Computed values

Crystal & Symmetry & Case & Theory & Remark & Result \\
\hline
CsSb3O8 & C2/c & - & DFT-r2SCAN & - & magnetization M 0.00 Bohr magnetons per atom \\
Sr$_3$HgV$_{12}$O$_{32}$ & C2/m & - & r2SCAN+U & - & incompressibility 63 GPa \\
ordered CdTe$_{0.2}$Se$_{0.8}$ & P3m1 & - & G0W0@r2SCAN (with r2SCAN's spin-orbit coupling added) & - & computed spin-orbit-corrected G0W0 minimum direct gap 0.78 eV; computed direct QP gap minus fundamental QP gap (G_0W_0, SOC included) 0.00 eV \\
CoCu & P3m1 & - & DFT-r2SCAN & - & ΔE$_f$ 0.04 eV per atom \\
In$_{16}$Nb$_{15}$MoO$_{48}$ & P1 & - & r2SCAN+rVV10 & the magnetic order is undecided & magnetization M 0.01 Bohr magnetons per atom \\
Pd$_4$Sb$_3$Te$_5$ & R3 & (10$\bar{1}$1) facet & r2SCAN+rVV10 & - & γ$_{surf}$ 0.58 J/m^2 \\
Cu2As2O7 & C2/m & - & DFT-r2SCAN & - & modulus of elasticity in shear 40 GPa; elastic modulus 103 GPa \\
Zr$_4$BN$_3$ & R$\bar{3}$m & - & DFT-r2SCAN & - & magnetization M 0.00 Bohr magnetons per atom \\